{"formula": "SnAsN", "sg": "P21/c", "xc": "r2SCAN+rVV10", "Re(ε) at 633 nm": -1.4, "imaginary permittivity ε″ at 633 nm": 20}
{"formula": "barium bismuth antimonide Ba3Bi2Sb4", "sg": "C2/m", "xc": "r2SCAN+rVV10", "formation enthalpy [eV per atom]": -0.78}
{"formula": "K2CuVCl6", "sg": "C2", "xc": "r2SCAN+U+rVV10", "total magnetic moment per atom [μB/atom]": 0.20}
{"formula": "C7H9N3O2", "sg": "P-1", "xc": "r²SCAN", "r2SCAN gap without SOC [eV]": 2.83}